Calculated properties

## O-precovered Ru(0001) (9.8 O per nm²) with adsorbed CH2CH2OH, 1.02 nm² cell
optB88-vdW//rev-vdW-DF2 results
remark: the same calculation in rev-vdW-DF2 missed its lab check on clean surfaces
formation energy referenced to gas-phase CH4, H2O and H2: 1.29 eV
change in adsorption energy relative to the clean surface (positive = weaker binding): 0.07 eV

## adsorbed Ir(CH2CH) on Ir(100)
RPBE//rev-vdW-DF2 results
remark: the same calculation in rev-vdW-DF2 missed its lab check
formation energy w.r.t. Ir(s) + CH4(g) + H2(g): 2.52 eV

## adsorbed CCHCHCC on Rh(100)
RPBE//rev-vdW-DF2 results
remark: the same calculation in rev-vdW-DF2 missed its lab check
formation energy referenced to gas-phase CH4 and H2: 6.85 eV

## Si vacancy near the interface of a SiO2 layer on 4H-SiC(1-100), 1.9 Å into the 4H-SiC from interface 1, at a site bonded to 4 C, Fermi level at the VBM of 4H-SiC, against Si
HSE06 results
remark: one site in one model; the defect moves or rebonds away from this site; its rebonding leaves an atom further out short of a bond; not checked against measurements
formation energy, charge state +2: 3.78 eV
formation energy, charge state +1: 4.87 eV